- HfZrO4 (Cmmm): r2SCAN energy relative to the P-4m2 structure 11.39 meV/atom
- chalcopyrite GaAlP2: PBEsol+D3(BJ) energy relative to the P-4m2 structure -0.67 meV/atom